formula; system; functional; remark; result
clean GaAs(110) surface; "etch step *AsH2 + *AsH → *As + AsH3(g) (AsH3 forming from AsH2 and a neighbouring AsH; once the site has reacted with 3 HBr), 1.35 nm² cell"; rev-vdW-DF2//r²SCAN+rVV10; "not checked against measurements; the initial surface may have a lower form"; reaction barrier height 0.52 eV
hydroxylated hexagonal La2O3(0001) (10.0 OH nm⁻²); reaction O-H* + ZrCl4 → O-ZrCl3* + HCl (first ligand exchange), 1.20 nm² cell; HSE06-D3(BJ)//r²SCAN+rVV10; "r2SCAN+rVV10 missed its lab check on barriers; a higher saddle may lie on the way"; "activation barrier from an intermediate 0.99 eV; transition-state energy relative to the separated reactants -3.46 eV; activation energy of the reverse reaction starting from an intermediate 0.96 eV; E_a,overall incl. desorption (largest energy increase from any state to a later one) 1.56 eV"
hydroxylated α-Al2O3(0001) slab carrying 15.3 bridging OH groups per square nanometre; reaction O-H* + BEt3 → O-BEt2* + C2H6 (first ligand exchange), 1.37 nm² cell; r²SCAN+rVV10; "this method missed its lab check on barriers; a higher saddle may lie on the way; other bonds change too"; "energy barrier relative to the adsorbed reactants 1.64 eV; transition-state energy relative to the separated reactants 0.84 eV; backward activation energy from the adsorbed product complex 2.38 eV; overall ΔE‡ including the desorption step (greatest rise from any state to any that follows it) 1.64 eV"
hydroxylated α-cristobalite SiO2(101) with 4.9 single silanols per nm²; etch step (*O)3SiF + HF(g) + HF(g) → (*O)2SiF2 + *OH + HF(g) (HF breaking the Si-O back bond, with a second HF as the proton's relay), 1.63 nm² cell; ωB97M-V//r²SCAN+rVV10; r2SCAN+rVV10 missed its lab check on barriers; "activation barrier relative to the adsorbed state 1.52 eV; transition-state energy relative to the separated reactants 0.38 eV; backward barrier from the adsorbed product state 0.63 eV"
otherwise uncovered (110) surface of GaSb; "reaction C2H5* → H* + C2H4(g) (β-hydride elimination; the group's β H atom goes to a surface Sb atom that is three or more bonds from its site) at two bonded surface atoms (Ga-C2H5 and bare Sb), 1.58 nm² cell"; rev-vdW-DF2//r²SCAN+rVV10; not checked against measurements; "forward activation energy 1.89 eV; backward barrier from the adsorbed products 0.05 eV"
amorphous Hf2Si2O5N2 network; reaction Hf-N + HCl → Hf-Cl + H-N of one molecule with one Hf-N bond, at the bond with the lowest transition state found; r²SCAN+rVV10; "barely checked against measurements; a learned potential made the glass; probably about 0.2 eV too low, to judge by coupled cluster on molecules; the search is unsure in glasses with a metal; the molecule may have easier ways to react; the attacked bond doesn't fully break"; activation energy relative to the molecule's lowest-energy state next to the bond 0.43 eV
hydroxylated TiO2 (anatase) (001), 4.7 terminal OH/nm^2; "reaction O-Ti(NMe2)3* + O3 → O-Ti(NMe2)2(NMeCH2-OOOH)* (oxidant's insertion; following O-H* + Ti(NMe2)4 → O-Ti(NMe2)3* + HNMe2; the grafted Ti is bonded to one O of the surface), 1.28 nm² cell"; r²SCAN+rVV10; "not checked against measurements; an electron probably moves on adsorption; one determinant describes ozone poorly; the starting surface has a lower form; the surface has already gained unpaired spins"; "activation barrier relative to the adsorbed state 0.54 eV; energetic span δE, max(E_j − E_i) with state j after state i 0.54 eV"
Si(100)-(2×1):H, one H per surface dimer atom; reaction Si-H* + NiCp2 → Si-Ni(C5H5)* + CpH (ligand exchange on a hydrogen-ended surface), 1.18 nm² cell; rev-vdW-DF2//r²SCAN+rVV10; "not checked against measurements; a spin crossing wasn't calculated; its electronic state is in doubt"; "forward activation energy, maximum minimum-to-transition-state rise 0.72 eV; transition-state energy relative to the separated reactants 0.24 eV; activation energy of the reverse reaction starting from an intermediate 0.70 eV"
2×1-reconstructed Ge(001), otherwise Cl-terminated; reaction AsH2C(CH3)3(g) → AsHC(CH3)3* + H* (dissociative adsorption) at the two atoms of one dimer (bare Ge and bare Ge), 2.56 nm² cell; r²SCAN+rVV10; this method missed its lab check on barriers; "activation barrier relative to the adsorbed state 0.95 eV; transition-state energy relative to the separated reactants -0.96 eV; backward reaction barrier 1.04 eV"
SnO2 (rutile, P4₂/mnm, clean (110) surface); ligand transfer O* + PF5 → O-PF4* + F*, which hands F to a top Sn atom (originally bonded to 5 O), 1.29 nm² cell; ωB97M-V//r²SCAN+rVV10; "not checked against measurements; sensitive to the slab's thickness; the saddle may be that of another motion"; "activation barrier relative to the adsorbed state 0.03 eV; transition-state energy relative to the separated reactants -1.85 eV; backward reaction barrier 0.05 eV; highest overall barrier between any state and a later state on the energy profile 0.03 eV"
pristine (10-10) facet of AlN; "reaction B(C2H5)3(g) → B(C2H5)2* + C2H5* (dissociative adsorption; B(C2H5)2 goes to the N atom and C2H5 to the Al atom) at two bonded surface atoms (bare Al and bare N), 1.23 nm² cell"; rev-vdW-DF2//r²SCAN+rVV10; r2SCAN+rVV10 missed its lab check on barriers; "energy barrier relative to the adsorbed reactants 0.01 eV; transition-state energy relative to the separated reactants -1.91 eV; ΔE‡_rev 0.36 eV"
clean Cu(111); "reaction AlMe2* → AlMe* + Me* (further dissociation; following AlMe3 → AlMe2* + Me*; the grafted Al is bonded to three Cu of the surface), 0.88 nm² cell"; r²SCAN+rVV10; not checked against measurements; "forward activation energy 0.49 eV; backward reaction barrier 0.32 eV"
LiF(100) slab; ligand transfer F* + SiF2Cl2 → Cl* + SiF3Cl, which hands Cl to a top Li atom (originally bonded to 5 F), 1.18 nm² cell; HSE06-D3(BJ)//r²SCAN+rVV10; "r2SCAN+rVV10 missed its lab check on barriers; a lower path may exist"; "activation barrier relative to the adsorbed state 0.71 eV; transition-state energy relative to the separated reactants 0.16 eV; backward barrier from the adsorbed product state 0.93 eV; E_a,overall (largest rise from any state to a later one, incl. desorption) 0.71 eV"
β-Si3N4(0001) surface with 6.0 NH2 groups and 6.0 NH groups per nm²; "etch step (*N)2(*NH)Sn(NH2) + HF(g) + H2O(g) → (*N)2(*NH)SnF + H2O(g) + NH3(g) (HF replacing NH2, with H2O as the proton's relay; Sn in place of the reacting Si atom), 1.50 nm² cell"; HSE06-D3(BJ)//r²SCAN+rVV10 with a ωB97M-V cluster correction; "r2SCAN+rVV10 missed its lab check on barriers; a proton is already shared or passed in the adsorbed state"; activation barrier relative to the adsorbed reactants 0.46 eV
bare Co(0001); "reaction TiCl3* → TiCl2* + Cl* (further dissociation; following TiCl4 → TiCl3* + Cl*; the grafted Ti is bonded to seven Co of the surface), 0.84 nm² cell"; RPBE//r²SCAN+rVV10; not checked against measurements; "forward activation energy 0.54 eV; backward reaction barrier 0.11 eV"
clean GaP(110); "etch step (*P)2(*PCl)GaCl → the surface without it + GaCl(g) (GaCl leaving; once the site has reacted with 1 Cl2), 1.25 nm² cell"; rev-vdW-DF2//r²SCAN+rVV10; "not checked against measurements; it's only for a move to another site; the saddle may be that of another motion"; "barrier height 2.57 eV; backward barrier from the adsorbed product state 1.15 eV; E_a,overall (largest rise from any state to a later one, incl. desorption) 2.57 eV"
hydroxylated m-ZrO2 ((-111)) with surface densities of 2.3 terminal OH, 2.3 bridging OH and 2.3 H2O per nm²; reaction O-H* + AlMe2(OiPr) → O-AlMe(OiPr)* + CH4 (first ligand exchange), 1.33 nm² cell; rev-vdW-DF2//r²SCAN+rVV10; "r2SCAN+rVV10 missed its lab check on barriers; other bonds change too"; activation barrier relative to the adsorbed state 0.58 eV
hydroxylated wurtzite ZnO(0001), with 5.6 bridging OH per nm²; "reaction O-In(acac)2* + H2O → O-In(OH)(acac)* + Hacac (co-reactant's ligand exchange; following O-H* + In(acac)3 → O-In(acac)2* + Hacac; the grafted In is bonded to one O and one OH of the surface), 1.08 nm² cell"; RPBE//r²SCAN+rVV10; "r2SCAN+rVV10 missed its lab check on barriers; a lower path may exist; the polar slab has an unscreened field"; "forward activation energy, maximum minimum-to-transition-state rise 0.83 eV; transition-state energy relative to the separated reactants 0.35 eV; activation energy of the reverse reaction starting from an intermediate 0.81 eV; E_a,overall incl. desorption (largest energy increase from any state to a later one) 0.83 eV"
H-terminated Si(001)-(2×1) under +3.0% biaxial strain; "reaction Sn (second layer) + Si (top layer) → Sn (top layer) + Si (second layer) (direct exchange between the top two layers; the two bonded atoms swap places directly, with no adatom or vacancy to help), 2.51 nm² cell"; HSE06-D3(BJ)//r²SCAN+rVV10; not checked against measurements; "forward activation energy, maximum minimum-to-transition-state rise 3.24 eV; reverse activation energy, taken as the largest rise from a minimum to a saddle point 3.07 eV"
Si(111) surface with all other surface sites capped by H; reaction F* + H* → HF(g) (recombinative desorption) at two neighbouring top atoms (Ge-F and Ge-H), 1.15 nm² cell; RPBE//r²SCAN+rVV10; "r2SCAN+rVV10 missed its lab check on barriers; a state with two lone dangling bonds may have a lower, spin-polarized form"; "forward activation energy 1.69 eV; backward barrier from the adsorbed products 0.21 eV; E_a,overall incl. desorption (largest energy increase from any state to a later one) 1.76 eV"
InP(100)-(2×2) surface whose top layer is P dimers, each with one H; etch step *PH + HCl(g) → Cl (on 2 In) + *PH-H (HCl splitting its H-Cl bond), 1.39 nm² cell; rev-vdW-DF2//r²SCAN+rVV10; not checked against measurements; "activation barrier relative to the adsorbed state 0.58 eV; transition-state energy relative to the separated reactants 0.22 eV; backward reaction barrier 1.20 eV"
TiN(111), with a full layer of NH in the places of the next N; reaction N-H* + Sn(NMe2)4 → N-Sn(NMe2)3* + HNMe2 (first ligand exchange), 0.93 nm² cell; r²SCAN+rVV10; "this method missed its lab check on barriers; a lower path may exist; a structure isn't fully relaxed; the saddle covers only part of the step"; "activation barrier relative to the adsorbed state 0.87 eV; transition-state energy relative to the separated reactants -0.01 eV; backward barrier from the adsorbed products 1.50 eV; E_a,overall incl. desorption (largest energy increase from any state to a later one) 0.87 eV"
bare Nb(110); reaction WCl5 → WCl4* + Cl* (dissociative adsorption), 1.23 nm² cell; r²SCAN+rVV10; this method missed its lab check on barriers; "activation barrier relative to the adsorbed state 0.09 eV; transition-state energy relative to the separated reactants -7.88 eV"